First-principles data

formula & case & method & remark & quadrupole coupling C_Q of ¹⁷O [MHz] & field-gradient asymmetry η \\
\hline
amorphous In-Ga-Zn oxide (In:Ga:Zn = 3:1:2) & O atom (bonded to 2 In and 2 Zn; to 1 In and 2 Zn without the defect; 2.50 Å from the defect) at interstitial H (charge -1; as H on metal; nearest metals Zn at 1.7 Å, In at 2.0 Å, Ga at 2.9 Å, Zn at 2.9 Å and Zn at 3.2 Å) & r2SCAN & such values missed their lab check; a learned potential made the glass; usually not the lowest form at this charge & -2.86 & 0.40 \\